Q: What does HSE give for fluorine incorporated in place of oxygen in an amorphous In-Ga-O network (In-to-Ga ratio of 1 to 2) (O site with d(O–Ga) = 1.82 Å and d(O–In) = 2.10, 2.21 Å in the defect-free cell, εF at CBM, μ = ½E(F2) and ½E(O2)) (remark: a learned potential made the glass; not checked against measurements; one site in one model; includes a lasting rearrangement of the glass)?
A: The formation energy of the defect in the -1 charge state is 0.04 eV.

Q: What does TASK on r2SCAN geometries give for hexagonal ZnO (P63mc) with Hf substituting for 6.25% of the Zn atoms (2.6×10²¹ cm⁻³) (without spin-orbit coupling, periodic arrangement of neutral dopant atoms, undoped bulk r2SCAN cell dimensions) (remark: the same calculation in HSE06 missed its lab check)?
A: The EF relative to the VB edge is 4.026 eV, the shift of the absorption edge to higher energy is 2.317 eV, the m*_opt (electrons) is 0.685 m_e and the unscreened plasma energy ħω_p is 3.26 eV.

Q: What does LAK with a full core hole on r2SCAN geometries give for an O atom (neighbours In at 2.10 Å (which has 6 O), In at 2.11 Å (5 O), Zn at 2.14 Å (4 O), In at 2.18 Å (4 O); 2.7 Å from the defect) at an O vacancy (charge 0; the missing O was bonded to 3 In and 1 Zn; nearest metals Zn at 1.9 Å, In at 2.0 Å, In at 2.1 Å, In at 2.3 Å and In at 3.7 Å) in a-In–Ga–Zn–O with cation ratio In:Ga:Zn = 4:1:1 (remark: such values missed their lab check; a learned potential made the glass; it may ionize in a larger cell)?
A: The ΔE_onset (O K-edge XAS, relative to the same atom without the defect) is -0.78 eV and the centre-of-gravity shift of the O K-edge absorption spectrum with respect to the same atom in the defect-free cell is -0.01 eV.

Task: estimate the LAK with a full core hole on r2SCAN geometries result for an O atom (neighbours Zn at 2.05 Å (which has 4 O), In at 2.16 Å (5 O), In at 2.32 Å (5 O), In at 2.32 Å (5 O)) in amorphous In-Ga-Zn oxide (In:Ga:Zn = 2:1:2) (defect-free, quenched sample 1, 1 eV broadening, energy scale calibrated to ZnO's measured peak) (remark: such values missed their lab check; a learned potential made the glass).
Answer: onset energy of the oxygen K-edge NEXAFS spectrum at the 0.25 Mb level 530.90 eV, spectral centroid Ec of the oxygen K-edge absorption in the range 528 to 548 eV 538.25 eV, energy of the 1st of 5 peaks in the oxygen K-edge X-ray absorption spectrum 532.5 eV, hν at the 2nd of 5 O K-edge absorption maxima 535.6 eV, O K-edge XAS peak energy E_peak (3rd of 5) 538.3 eV and photon energy of the 4th of 5 absorption maxima at the oxygen K edge 540.5 eV

Task: estimate the ωB97M-V/SMD//B3LYP-D4 result for the first intermediate in the aqueous cleavage of the Ge-O bond of Ge(OH)2F-OSiH3 (a cluster model of SiGe's oxide) by H2O2 (keeping its O-O bond) (3 further explicit waters, etchant at 1 mol/L, associative path; at this point: adduct).
Answer: Wiberg bond index of the Ge–O bond to the leaving group 0.70, IAO atomic charge at the Ge centre 1.76 e and intrinsic atomic orbital (IAO) charge of the departing oxygen -0.98 e

Q: What does r2SCAN+rVV10//rev-vdW-DF2 give for the (10-12) surface of NbSi2 (space group P6422) (outer planes as cut: NbSi/Si/Si/Si at depths of 0.0/0.4/0.8/0.9 Å) (remark: not checked against measurements; the surface reconstructs far from this termination)?
A: The surface energy σ (at mid-range chemical potentials) is 2.6 J/m2.

Q: What does r2SCAN-D4//PBE0-D3(BJ) give for the gas-phase reaction Si2Cl6 + HF → SiFCl3 + SiHCl3 (remark: not checked against measurements)?
A: The enthalpy of reaction at 298 K is -141.0 kJ mol⁻¹.

Task: estimate the detailed balance with unit sticking on RPBE//rev-vdW-DF2 result for CH3CCH adsorbed on the W(110) surface (remark: the same calculation in rev-vdW-DF2 missed its lab check on binding energies).
Answer: common logarithm of the desorption rate coefficient k_des in s⁻¹ at 200 °C -19.2, common logarithm of the desorption rate coefficient k_des in s⁻¹ at 300 °C -12.8 and common logarithm of the desorption rate coefficient k_des in s⁻¹ at 400 °C -8.3

Task: estimate the PBEsol ΔSCF on r2SCAN+rVV10 geometries result for a surface O atom (bonded to 4 Ga; 1.6 Å below the adsorbate-free surface's top heavy atom) beside reacted EtSH (split into C2H5S (on Ga) and H (on O)) on bare β-Ga2O3 (010) surface (adsorption density 0.73 nm⁻²) (remark: its lab check passed, but had no case like this; the surface is metastable, as it has a lower form; other products may be lower).
Answer: O 1s core-level binding energy (CLBE, from the surface's pre-adsorption vacuum level, aligned to one measured peak) 536.90 eV and O 1s BE shift from the substrate signal 0.48 eV

Q: What does transition-state theory on r2SCAN+rVV10 give for the reaction Mo(NtBu)2(NMe2)2 → Mo(NtBu)2(NMe2)* + NMe2* (Mo(NtBu)2(NMe2)2 = bis(tert-butylimido)bis(dimethylamido)molybdenum) at a full inhibitor layer of 3-hexyne (bound by hexyne → C6H9* + ½ H2; 2.8 per nm²), less one molecule per cell, on bare (100) face of TiN (at a gas pressure of 10 Pa, in a 1.78 nm² simulation cell) (remark: not checked against measurements; from a constrained structure, not a true saddle; with estimated vibrations)?
A: The Arrhenius activation energy Ea with the adsorbed state as initial state, T = 250 °C is 1.39 eV, the log10 of the attempt frequency for reaction from the adsorbed state in s⁻¹ at 250 °C is 8.6, the log k (base 10, k in s⁻¹) for the surface reaction from the adsorbed state at 250 °C is -4.9 and the log10 of the forward turnover frequency in s⁻¹ at 250 °C, neglecting the reverse reaction is -11.3.

Q: What does ωB97M-V//ωB97X-D3(BJ) give for gaseous InMe2(acac) (name: (acetylacetonato)dimethylindium)?
A: The weight of C-centered 2p orbitals in the vertical-ionization hole orbital is 61 %, the weight of O-centered 2p orbitals in the vertical-ionization hole orbital is 34 % and the r_rms of the orbital vacated on vertical ionisation is 2.0 Å.

Task: estimate the RPBE result for intergranular diffusion of Ge along the Σ5 (310)[001] symmetrical tilt boundary in fcc Au (remark: the same calculation in r2SCAN missed its lab check).
Answer: energy barrier for migration along [001] of the pair formed by Ge on an Au site and an Au vacancy 0.36 eV and energy barrier for migration along [1-30] of the pair formed by Ge on an Au site and an Au vacancy 0.36 eV

Task: estimate the rev-vdW-DF2//r2SCAN+rVV10 result for the reaction OMe* → H2C=O* + H* (ligand's decomposition on a metal; following MeOH → OMe* + H) on Ru(0001) surface, no adsorbates or surface termination groups (A = 1.01 nm² per surface cell) (remark: not checked against measurements).
Answer: ΔrE 0.00 eV

Task: estimate the RPBE result for a substitutional tungsten impurity in fcc cobalt.
Answer: site-projected magnetic moment at the solute, μ_solute -0.5 μB and ΔM_tot (defective minus pristine cell) -4.6 μB

Q: What does harmonic transition-state theory on RPBE//rev-vdW-DF2 give for splitting of CCHC(CHC)CHC* into co-products CCHCCHC* and CHC* on the (111) face of nickel?
A: The lg(k_fwd/s⁻¹) at 200 °C is 0.5, the lg(k_fwd/s⁻¹) at 300 °C is 2.8, the lg(k_fwd/s⁻¹) at 400 °C is 4.4 and the log10(k_rev/s⁻¹) at 300 °C, per site at unit coverages is 3.4.

Q: What does RPBE + transition-state theory with a kT/h prefactor give for a regular Al-O bond near the interface of amorphous HfO2 on amorphous Al2O3 (1.3 Å into the amorphous Al2O3 from interface 1, total charge 0, reaction: Al-O + H2 → Al-H + H-O) (remark: one path at one site in one model; the bonds that change differ from those named; not checked against measurements)?
A: The base-10 logarithm of the zero-point-corrected forward rate in s⁻¹ at 125 °C is -2.2 and the base-10 logarithm of the zero-point-corrected forward rate in s⁻¹ at 400 °C is 4.2.

Q: What does r2SCAN+rVV10 give for one N2 molecule in amorphous SiO2 of low density (at one cell's lowest site, centred 3.29 Å from the nearest atom of the undisturbed glass, closest contact N to O 3.29 Å) (remark: not checked against measurements; the glass is a bond-switching model)?
A: The solution energy E_sol (gas-phase reference, negative = bound) is -0.25 eV and the zero-point vibrational energy (ZPVE) correction to the solution energy is 0.02 eV.

Task: estimate the r2SCAN+rVV10 on r2SCAN geometries result for Ir_i in amorphous HfSiO4 (EF halfway between the valence and conduction band edges) (remark: not checked against measurements; a learned potential made the glass).
Answer: charge state with the lowest formation energy 1 e

Task: estimate the RPBE//r2SCAN+rVV10 result for the reaction Ru(dmpd)2 → C14H21Ru* + H* (by C-H scission; Ru(dmpd)2 = bis(2,4-dimethylpentadienyl)ruthenium) on clean (001) surface of C54-TiSi2 (A = 1.57 nm² per cell) (remark: not checked against measurements; other bonds change too; the slab has a lower form).
Answer: reaction energy to the adsorbed products relative to the separated reactants (annealed surface) -0.26 eV

Task: estimate the HSE06 on r2SCAN geometries result for an O atom (bonded to 2 In and 2 Zn; 2.66 Å from the defect) at interstitial H (charge +1; as a hydroxyl; nearest metals Ga at 2.5 Å, Zn at 2.5 Å, Zn at 2.5 Å, Zn at 2.6 Å and Ga at 3.0 Å) in glassy InGaZnO4 (remark: such values missed their lab check; a learned potential made the glass; the sign means little, as η is near 1).
Answer: ¹⁷O C_Q -3.38 MHz

Q: What does DFT-LDA give for Hf0.5Zr0.5O2 in the polar orthorhombic Pca2_1 structure with Gd replacing 6.25% and Sc replacing 6.25% of the cations, charge-balanced by vacancies on 3.12% of the O sites (no applied stress, one SQS realization with cell contents Hf14Zr14Gd2Sc2O62) (remark: not checked against measurements; the polar phase is strongly distorted)?
A: The lattice constant a is 5.147 Å, the cell length b is 5.033 Å and the c-axis lattice parameter is 5.061 Å.

Q: What does HSE give for a carbon vacancy neighboring boron replacing carbon in β-silicon carbide (lowest formation energy configuration for each q) (remark: not checked against measurements)?
A: The lowest principal value of the elastic dipole tensor for q = -1, EF = E_VBM (positive = expansive) is -6.1 eV, the middle principal elastic dipole moment at charge -1, Fermi level at VBM (sign convention: positive expands the crystal) is -3.8 eV and the P_max(q = -1, EF = E_VBM), largest eigenvalue of the elastic dipole tensor (positive = expansion) is 20.7 eV.

Task: estimate the HSE06 (relaxed in HSE06) result for interstitial O in amorphous In-Ga oxide (In:Ga = 1:1) (at a site where it rests at charge 0 as a peroxide ion, with O bonded to Ga at 1.96 Å, Ga at 2.01 Å, and O bonded to Ga at 1.89 Å) (remark: a learned potential made the glass; not checked against measurements, and a related check on crystals missed; one site in one model).
Answer: effective correlation energy U_eff -0.59 eV

Task: estimate the ωB97M-V/C-PCM//B3LYP-D4 result for the aqueous cleavage of the Ge-Sn bond of GeF3-SnH3 (a cluster model of GeSn) by HF (3 further explicit waters, etchant at 1 mol/L, associative path) (remark: this method missed its lab check; the change with temperature is unreliable).
Answer: decadic logarithm of the Eyring–Polanyi rate per bond in s⁻¹ at 80 °C with etchant at 1 mol dm⁻³ -16.8